PBEsol+SOC gives Cr1 F6 Na1 (Fm-3m) a density of states within about 0.2 eV of the Fermi level of 0.959 states/eV per atom, a largest spin moment on one atom of 0.967 μB and a largest orbital moment on one atom, in size of 0.115 μB. r²SCAN+SOC gives a neutral C vacancy (site 3 of 3) in HfTi5C3N3 (P4mm) (48-atom cell) a density of states within about 0.4 eV of the Fermi level of 0.324 states/eV per atom. DFT (r2SCAN) predicts that Co10 Mo2 Rh1 Ru1 W2 (Imm2) has a density of states within about 0.4 eV of the Fermi level of 0.624 states/eV per atom, a spin polarisation near the Fermi level of -1.65 % and a largest spin moment on one atom of 1.039 μB. DFT-PBEsol predicts that a W atom occupying a Si lattice site (W_Si) (site 1 of 2) in 4H-silicon carbide (P63mc) (1 in 16) (remark: doubtful: the moment doesn't fit the electron count, so bands are partly filled on this k-mesh) has a net spin moment of the cell of 0.558 μB and a largest spin moment on one atom of 0.359 μB. HSE12 predicts that F5 In1 Ti1 (Imm2) has a calculated band gap of 2.65 eV. DFT (r2SCAN) gives Na2TiF6 (P-31m) a calculated widest gap near the Fermi level of 5.503 eV and a calculated gap between filled and empty levels of 5.503 eV. TASK predicts that a Fe atom occupying a Ge lattice site (Fe_Ge) in post-perovskite magnesium metagermanate (1 in 6) has a net spin moment of the cell of 4 μB and a largest spin moment on one atom of 3.625 μB. DFT (r2SCAN) gives a neutral Te monovacancy (V_Te) (site 3 of 5) in As1 La4 Te7 (P-4m2) (24-atom cell) (remark: doubtful) a density of states within about 0.4 eV of the Fermi level of 0.150 states/eV per atom. DFT (r2SCAN) predicts that La2Si2O7 (P43212) (remark: doubtful: two programs disagree under PBEsol) has an electron effective mass of 2.99 electron masses. hybrid DFT (HSE06) gives Hg1 Mg6 S2 Te8 Zn3 (Cm) a hole mass (harmonic mean over directions) of 0.360 m_e and an energy of mixing from Mg3Zn2STe4 and Mg3Hg2STe4 in the R3m structure of -2.951 meV/atom. HSEsol+SOC predicts that a (110) slab of Hf1 Ir1 Mo1 Zr1 (F-43m) (6.9 Å film) (remark: doubtful: it includes the strain energy of another functional's geometry) has a surface energy of 2.76 J/m². HISS predicts that a (100) slab of Ga2 Sc2 Zr1 (P4/mbm) (11.4 Å film) (remark: doubtful: it includes the strain energy of another functional's geometry) has a surface energy of 1.73 J/m². hybrid DFT (HSE06) predicts that Ge1 P4 Pd2 Si5 (P1) has a formation energy of -0.30 eV per atom. hybrid DFT (HSE06) predicts that a (100) slab of Cu2 In1 Pd8 (C2/m) (13.2 Å film) (remark: doubtful) has a density of states within about 0.2 eV of the Fermi level of 0.443 states/eV per atom. DFT-PBEsol predicts that a (11-20) film of BaCu2Al (about 13 Å thick (on the ordered crystal's own axes)) (remark: doubtful) has a density of states within about 0.2 eV of the Fermi level of 0.765 states/eV per atom. DFT (r2SCAN) predicts that a Cl atom occupying an O lattice site (Cl_O) in spinel GeCu2O4 (1 in 16) has a calculated widest gap near the Fermi level of 0.673 eV and a calculated gap between filled and empty levels of 0.000 eV. hybrid DFT (HSE06) predicts that a (110) slab of Ba2 Ga1 Sn6 (Fm-3m) (14.4 Å film) has a density of states within about 0.2 eV of the Fermi level of 0.331 states/eV per atom. v2-sregTM gives a Mn atom occupying a Pt lattice site (Mn_Pt) (site 2 of 2) in Co1 Ni4 Pt3 (P4/mmm) (16.7% Mn) a density of states within about 0.4 eV of the Fermi level of 1.091 states/eV per atom, a spin polarisation near the Fermi level of -50.32 %, a net spin moment of the cell of 14.56 μB and a largest spin moment on one atom of 3.623 μB. PET-OMAD-S (machine-learned potential) predicts that W substituting for Sc (next to 7 Cu, 6 Sc and 1 Zn) in Sc6Cu5Zn (Cmmm) (1 in 18) has a substitution energy of 2.18 eV. WC predicts that Ag2 Al3 (R-3m) has a calculated band gap of 0.00 eV. DFT-PBEsol predicts that a neutral Al vacancy (site 1 of 2) in ZnAl2SnO6 (R3) (40-atom cell) has a net spin moment of the cell of 3 μB and a largest spin moment on one atom of 0.323 μB. hybrid DFT (HSE06) predicts that a (001) slab of Hf6 Mn1 Zn5 (Immm) (20.5 Å film) has a calculated band gap of 0.00 eV. DFT-PBEsol gives a (001) slab of Ag4 Cu5 (about 12 Å thick ({531} on the underlying cubic axes), with Rh for the outermost Ag) a mean distance to the nearest neighbour of 2.499 Å, a height between the outermost atoms of 10.06 Å and a distance from a replaced site to the nearest atom of the rest of the film of 2.407 Å. hybrid DFT (HSE06) predicts that Ru substituting for Nb in fergusonite LaNbO4 (C2/c) (12.5% Ru) has a calculated gap between filled and empty levels of 2.091 eV, a net spin moment of the cell of 1 μB and a largest spin moment on one atom of 0.554 μB. PET-MAD-S 1.6+D3(BJ) (machine-learned potential) gives a Be atom occupying an As lattice site (Be_As) in As1 S2 Sb2 (C2/m) (1 in 6) a substitution energy of 1.27 eV. hybrid DFT (HSE06) gives a neutral Sb monovacancy (V_Sb) (site 3 of 3) in As4 Ga8 P1 Sb3 (Cm) (32-atom cell, from the pure elements) (remark: doubtful: it includes the strain energy of another functional's geometry) a formation energy of 2.84 eV. PET-MAD-S 1.6 (machine-learned potential) predicts that As1 Sc3 Se1 (P21/m) has a volume of 21.8 Å³ per atom. DFT-PBEsol gives a Cd atom occupying a Cu lattice site (Cd_Cu) in Ag1 Cl4 Cu2 (P-42m) (1 in 8) a density of states within about 0.4 eV of the Fermi level of 0.835 states/eV per atom, a spin polarisation near the Fermi level of -18.22 % and a largest spin moment on one atom of 0.205 μB. WC predicts that the (110) surface of Au5Zn4Al (P4/mmm) (8.9 Å film) has a work function of 4.54 eV. hybrid DFT (HSE06) predicts that a (001) film of Fe4Co3 (about 10 Å thick ({100} on the underlying cubic axes), with Ru for the outermost Fe) has a density of states within about 0.2 eV of the Fermi level of 0.509 states/eV per atom, a spin polarisation near the Fermi level of -55.69 % and a largest spin moment on one atom of 3.288 μB. DFT-PBEsol gives a Zr atom occupying a Nb lattice site (Zr_Nb) (site 2 of 5) in Al2 C4 Nb5 Ti1 (P3m1) (1 in 20) a density of states within about 0.4 eV of the Fermi level of 0.331 states/eV per atom. DFT (r2SCAN) gives neutral antisite S on the Pb sublattice (S_Pb) in Pb2 S3 Sn2 Te1 (P-1) (32-atom cell) a mean outward shift of the defect site's first shell of neighbours of 0.055 Å and a largest shift of a host atom of 0.564 Å.